Computed values

compound & space group & case & experiment & method & remark & result \\
\hline
L10 titanium aluminide & - & +1.5% shear, axes [110] and [001] & - & HSE06 & - & N(E) within ~0.2 eV of EF 0.553 states/eV per atom; average Fermi velocity 5.434 10⁵ m/s; total energy per atom referenced to zero strain 1.447 meV/atom; shearing stress (τ) 1.925 GPa \\
cubic cadmium oxide & Pm3̄m, #221 & - & - & M06-SX & - & N(E) within ~0.2 eV of EF 0.046 states/eV per atom \\
orthorhombic Ti₃Sn & Cmcm, #63 & under 8 GPa pressure & - & PBEsol & - & N(E) within ~0.2 eV of EF 0.875 states/eV per atom \\
monoclinic MgRh₆Ni & C2/m, #12 & - & - & OFR2 & doubtful: the average over energy may be far from the value at the Fermi level itself, and can even change the other way & N(E) within ~0.2 eV of EF 1.118 states/eV per atom \\
tetragonal NiAgBi₄ & P4/mmm, #123 & keeping the NiAgIn₄ lattice & - & r2SCAN & - & N(E) within ~0.2 eV of EF 0.319 states/eV per atom \\
tetragonal Pt₃Ni₄Cu & I4/mmm, #139 & under 15 GPa pressure & - & PBEsol & - & N(E) within ~0.2 eV of EF 1.622 states/eV per atom; spin polarization near the Fermi level -26.80 %; highest spin moment of any atom 0.341 μ_B \\
hcp copper & P6₃/mmc, #194 & - & - & MS2 & - & N(E) within ~0.2 eV of EF 0.322 states/eV per atom; average Fermi velocity 9.980 10⁵ m/s \\
monoclinic IrPt₂PdSi₄ & Pm, #6 & +2% biaxial strain parallel to (010) & - & LDA & - & N(E) within ~0.2 eV of EF 0.219 states/eV per atom; total energy per atom referenced to zero strain 7.605 meV/atom; average in-plane stress (σxx + σyy)/2 (tensile > 0) 4.108 GPa \\
AgIn8 & I4/mmm & at 2 GPa & - & SCAN & - & N(E) within ~0.2 eV of EF 0.401 states/eV per atom \\
hexagonal Ti₄InSiC₂ & P6̄m2, #187 & - & - & MS1 & - & N(E) within ~0.2 eV of EF 0.386 states/eV per atom \\
trigonal SrCa₃Cu₄ & P3m1, #156 & uniaxial ε_[11̄00] = +2%, ε⊥ = 0 & - & LDA & - & N(E) within ~0.2 eV of EF 0.528 states/eV per atom \\
bcc Fe & Im-3m & -1.6% uniaxial strain along [111] & unstrained Fe (bcc, Im-3m): ordered moment = 2.2 μB (for Fe, 0 K, neutron diffraction) & TPSS & - & N(E) within ~0.2 eV of EF 0.860 states/eV per atom; average Fermi velocity 4.247 10⁵ m/s; spin polarization near the Fermi level 45.12 %; highest spin moment of any atom 2.274 μ_B \\
LaPdAl & P-6m2 & - & - & HSE06 & - & N(E) within ~0.2 eV of EF 0.645 states/eV per atom; average Fermi velocity 5.248 10⁵ m/s \\
trigonal NbMo₂Se₄Te₂ & P3m1, #156 & - & - & TM & - & N(E) within ~0.2 eV of EF 0.376 states/eV per atom; spin polarization near the Fermi level -5.75 %; highest spin moment of any atom 0.306 μ_B \\
tetragonal Mg₅Pd₄Fe & P4/mmm, #123 & - & - & r2SCAN+SOC & doubtful & N(E) within ~0.2 eV of EF 0.374 states/eV per atom \\
rhombohedral Sc₄Ir₂Zn & R3̄m, #166 & - & - & LDA & - & N(E) within ~0.2 eV of EF 0.733 states/eV per atom \\